crystal	case	method	remark	result
unsupported (001) nanosheet of 7 cation layers taken from the Pbcn polymorph of TiO2 (isostructural with α-PbO2)	bare slab, Miller indices for a 4.5 × 5.5 × 4.9 Å cell	r²SCAN+rVV10	not checked against measurements; the k-mesh can miss a band edge	ionisation energy I (mean of top and bottom faces) 7.25 eV; electron affinity referenced to the mean vacuum level of the two surfaces 4.33 eV; calculated bandgap (counting any surface states) 2.91 eV
self-supporting (011)-cut sheet of orthorhombic HfO2 (polar space group Pmn2_1, No. 31) made up of 3 layers of cations	indexed using lattice constants 3.4 × 5.1 × 3.8 Å, uncoated, each face named for its polarity prior to relaxation	HSE06 on r²SCAN+rVV10 geometries	not checked against measurements; the film left that phase as it relaxed, and what it became depends on the search; the k-mesh can miss a band edge	ionization potential (IP) on the positive-polarization side 7.53 eV; IP (P⁻ surface) 7.53 eV; EA of the positively polarized surface 1.94 eV; electron affinity of the negative polar surface 1.94 eV; calculated bandgap (counting any surface states) 5.59 eV
a free-standing (101) film of 6 cation layers cut from rutile (P42/mnm) SnO2	with 1 HCl taken up on each face per 27 Å² cell	one-shot HSE06 on r²SCAN+rVV10 orbitals and geometries	not checked against measurements; sensitive to the arrangement of H; the k-mesh can miss a band edge	ionisation energy I (mean of top and bottom faces) 9.04 eV
self-standing CeO2(110) film of 8 cationic layers derived from the bulk Fm-3m fluorite structure	surface loading of 4 HF for every 42 Å² of each face	r²SCAN+rVV10	the same calculation in HSE06 missed its lab check; sensitive to the arrangement of H; the k-mesh can miss a band edge	E_vac − E_VBM(bulk) averaged over both surfaces 7.67 eV
slab model of the monoclinic ZrO2 (001) surface (P21/c, free-standing, 3 cation layers)	without adsorbed species	HSE06 on r²SCAN+rVV10 geometries	this method missed its lab check; it may have no barrier to the lower form; only metastable; the k-mesh can miss a band edge	bulk-referenced ionization potential on the side with the higher vacuum level 8.39 eV; IP (bulk VBM, lower-vacuum-level side) 8.18 eV
slab model of the monoclinic Hf0.5Zr0.5O2 (011) surface (P21/c, free-standing, 8 cation layers)	interleaved Hf and Zr planes, top and bottom surfaces each with 2 H2O adsorbed per 38 Å² cell	r²SCAN+rVV10	not checked against measurements; sensitive to the arrangement of H; the k-mesh can miss a band edge	ionization energy of the surface with the higher vacuum level 6.86 eV; ionisation energy on the lower-vacuum-level side 6.74 eV; electron affinity of the surface with the higher vacuum level 2.47 eV; electron affinity of the surface with the lower vacuum level 2.34 eV; calculated bandgap (counting any surface states) 4.39 eV
free-standing wurtzite (P6_3mc) ZnO(11-20) slab with 10 cation layers	surface loading of 3 HF for every 29 Å² of each face	r²SCAN+rVV10	not checked against measurements; sensitive to the arrangement of H; the k-mesh can miss a band edge	ionisation energy I (mean of top and bottom faces) 6.90 eV; electron affinity referenced to the mean vacuum level of the two surfaces 5.29 eV; calculated bandgap (counting any surface states) 1.61 eV
a free-standing (110) film of 12 cation layers cut from rock salt (Fm-3m) GaN	bare	r²SCAN+rVV10	the same calculation in HSE06 missed its lab check; it may have no barrier to the lower form; only metastable; the k-mesh can miss a band edge	E_vac − E_VBM(bulk) averaged over both surfaces 5.67 eV
a free-standing (001) film of 6 cation layers cut from polar orthorhombic (Pca21) Hf0.5Zr0.5O2	polar axis c, Hf and Zr in alternate planes, 1×2 cell, with 2 × (OH⁻ added on the positive face and H⁺ added on the negative face), doped with 2 Gd for Hf and 1 O vacancy per 53 Å² cell, dopants in the middle layers	r²SCAN+rVV10	not checked against measurements; the doped film is only metastable; sensitive to the arrangement of H; the k-mesh can miss a band edge; 4f levels left out	ionization potential (IP) on the positive-polarization side 6.84 eV; IP (P⁻ surface) 5.67 eV; EA of the positively polarized surface 2.83 eV; electron affinity of the negative polar surface 1.67 eV; calculated bandgap (counting any surface states) 4.00 eV
free-standing wurtzite (P6_3mc) AlN(0001) slab with 6 cation layers	2 by 2 cell, the positive face taking up 3 Cl⁻ and the negative face the same number of H⁺ for every 33 Å²	r²SCAN+rVV10	not checked against measurements; sensitive to the arrangement of H; the k-mesh can miss a band edge	ionization potential (IP) on the positive-polarization side 7.98 eV; IP (P⁻ surface) 3.54 eV; EA of the positively polarized surface 5.22 eV; electron affinity of the negative polar surface 0.78 eV; calculated bandgap (counting any surface states) 2.76 eV
isolated slab of 10 cation layers cleaved from bulk rutile GeO2 (P42/mnm) along the (001) plane	without adsorbed species	r²SCAN+rVV10	not checked against measurements; the k-mesh can miss a band edge	ionisation energy I (mean of top and bottom faces) 7.19 eV; electron affinity referenced to the mean vacuum level of the two surfaces 5.81 eV; calculated bandgap (counting any surface states) 1.38 eV
isolated slab with 6 metal-atom layers built from bulk P42/nmc Hf0.5Zr0.5O2 in the (101) orientation	indexed on a 3.6 × 3.6 × 5.2 Å cell, Hf and Zr in alternate planes, bare, doped with 2 La for Hf and 1 O vacancy per 45 Å² cell, dopants in the outermost cation layer	one-shot HSE06 on r²SCAN+rVV10 orbitals and geometries	not checked against measurements; the doped film is only metastable; the k-mesh can miss a band edge	ionisation potential of the dopant-side surface 7.43 eV; ionisation potential of the surface furthest from the dopants 7.89 eV; E_vac − E_CBM at the surface near the dopants 1.87 eV; E_vac − E_CBM at the far surface 2.33 eV; calculated bandgap (counting any surface states) 5.56 eV
isolated slab with 6 metal-atom layers built from bulk P42/nmc HfO2 in the (101) orientation	indexed on a 3.6 × 3.6 × 5.2 Å cell, 1×2 cell, bare, doped with 2 La for Hf and 1 O vacancy per 89 Å² cell, dopants in the outermost cation layer	one-shot HSE06 on r²SCAN+rVV10 orbitals and geometries	not checked against measurements; the doped film is only metastable; the k-mesh can miss a band edge	ionisation potential of the dopant-side surface 7.28 eV; ionisation potential of the surface furthest from the dopants 7.90 eV; E_vac − E_CBM at the surface near the dopants 1.23 eV; E_vac − E_CBM at the far surface 1.84 eV; calculated bandgap (counting any surface states) 6.06 eV
free-standing (10-11) film of 4 cation layers cut from hexagonal (P-3m1) La2O3	bare slab, Miller indices for a 3.9 × 3.9 × 6.1 Å cell	HSE06 on r²SCAN+rVV10 geometries	this method missed its lab check; the k-mesh can miss a band edge	E_vac − E_VBM(bulk) averaged over both surfaces 2.62 eV
free-standing (01-12)-cut membrane of corundum-structured Al2O3 (R-3c) comprising 8 cationic layers	indexed to lattice parameters 4.8, 4.8 and 13.0 Å, clean slab with relaxed in-plane lattice vectors, areas of the bulk-truncated slab	one-shot HSE06 on r²SCAN+rVV10 orbitals and geometries	not checked against measurements; the k-mesh can miss a band edge	ionisation energy I (mean of top and bottom faces) 7.47 eV; electron affinity referenced to the mean vacuum level of the two surfaces 1.61 eV; calculated bandgap (counting any surface states) 5.86 eV